H-passivated Si(100)-2×1 surface made up of H–Si–Si–H dimers, gain peak (mostly the Si-H stretch of SiH bonded to three Si; the lower in wavenumber of 2 such) in the infrared difference spectrum (after less before, reacting groups only, field normal to the surface, 20 cm-1 line width) of the step Si-H* + CoCp2 → Si-C5H5* + CoH(C5H5), in-plane cell area of 1.2 nm² by r2SCAN+rVV10 (remark: not checked against measurements; the product may have lower forms) → IR intensity gained per cell (single-line equivalent at equal height) 12 km/mol